Q: What does HSE06+D3(BJ) give for an O vacancy with added N near the interface of amorphous HfO2 on monolayer WSe2 (2.0 Å from interface 1 on the amorphous HfO2 side) (remark: one site in one model; a metastable level; includes a wider rearrangement of the stack; this method missed its lab check)?
A: The trap level E_t(+1/0) measured from E_V of the WSe2 monolayer is 0.63 eV.

Task: estimate the TASK result for a Se vacancy near the interface of h-BN on monolayer WSe2 (1.6 Å into the monolayer WSe2 from interface 2, at a site bonded to 3 W) (remark: one site in one model; not converged with the cell's size; the same calculation in HSE06 missed its lab check).
Answer: trap level E_t(0/-1) measured from E_V of the WSe2 monolayer 1.15 eV